Computed values

tungsten molybdenum oxide WMo3O12, 2D form, in-plane strain: +2%, biaxial by DFT-r2SCAN → computed energy band gap 2.14 eV
C40 MoSi2 by PET-MAD-S 1.6 (machine-learned potential) → Hill shear modulus 135.7 GPa, VRH-averaged elastic modulus E 321.1 GPa, elastic constant C11 348.8 GPa, elastic constant C12 58.53 GPa, elastic constant C13 95.85 GPa, elastic constant C33 323.1 GPa [measured: MoSi2 (I4/mmm): Young's modulus 407 GPa (ceramic, sintered); MoSi2 (tetragonal, I4/mmm): shear modulus 164.8 GPa (about 95% dense, 5.991 g/cc)]
intermetallic Mo3Mn3IrAu [Pm, no. 6] by DFT-r2SCAN → average DOS within approximately ±0.2 eV of the Fermi level 1.008 states/eV per atom
intermetallic PbSn [P4/mmm, no. 123] by DFT-r2SCAN → cell volume per atom 31.0 Å³/atom
hafnium zirconium oxide HfZrO4 [C2/m, no. 12] by DFT-PBEsol → minimum nearest-neighbour distance for Zr 2.182 Å
SrPbTi2O6 [I-42m], at 8 GPa by DFT-PBEsol → unit-cell parameter a 5.441 Å, lattice parameter c 7.762 Å, crystallographic density Dx 7.032 g/cm3, mean distance to the closest neighbouring atom 2.067 Å, shortest O–neighbor distance in the first coordination shell 1.935 Å, longest O bond length in the first coordination shell 1.941 Å
CaCuP [P63/mmc] by DFT-r2SCAN (remark: doubtful: the average over energy may be far from the value at the Fermi level itself, and can even change the other way) → average DOS within approximately ±0.2 eV of the Fermi level 0.047 states/eV per atom
tin sulfide SnS2, 2D form by HSE06@PBE → ionisation energy 7.38 eV
SiSn [C2/c, no. 15], ε_biax = +1% in the (001) plane by DFT-r2SCAN → strain energy 1.869 meV per atom, avg. in-plane stress (+ = tension) 1.097 GPa
hafnium zirconium oxide Hf3ZrO8 [P-4m2, no. 115] by DFT-PBEsol (remark: doubtful) → mh* (harmonic average over directions) 1.258 m0
TiSi2C3 [P3m1, no. 156] by DFT (LDA) (remark: doubtful) → mh* (harmonic average over directions) 0.805 m0
InGa3TeSe3 [P3m1], +2% biaxial strain in the (0001) plane by DFT-HSE06 (remark: doubtful: the step to a band edge, which was taken from another method's bands, may not hold here) → computed lowest direct band-gap energy E_dir 0.494 eV
tin germanide SnGe3 [P3m1, no. 156], ε_biax = +1.5% in the (11-20) plane by LDA (VWN) → average DOS within approximately ±0.2 eV of the Fermi level 0.104 states/eV per atom
SbI3Cl8 [P-1, no. 2], uniaxial strain ε = +1% along [100] by PBE+D3(BJ) → computed energy band gap 0.91 eV
hafnium zirconium titanium oxide HfZrTi2O8 [C222, no. 21], uniaxial strain ε = -1.5% along [010] by DFT-PBE (remark: doubtful) → mh* (harmonic average over directions) 2.506 m0
rutile GeO2 [P42/mnm], +0.8% biaxial strain in the (001) plane by DFT-PBE → lowest Γ-point phonon frequency excluding acoustic modes (imaginary reported as negative) 153.8 cm^-1